monoclinic MnCoLiAu6 (#8) | PBEsol | atomic volume: 15.5 Å³/atom
triclinic C2H4FNS (#2), at 3 gigapascals | LDA (remark: doubtful: this method may have relaxed the cell to another structure than the given one) | calculated E_g^dir: 2.447 eV
TiRh3B (Pm-3m) | r2SCAN | speed of sound (longitudinal, polycrystalline): 6.390 km s⁻¹ | aggregate shear-wave velocity V_S: 3.364 km s⁻¹ | Debye temperature from elastic wave velocities: 473.2 K
monoclinic ordered Ta1.5Nb0.5O5 (#8), at 4 gigapascals | PBEsol (remark: doubtful) | effective mass of electrons: 0.43 mₑ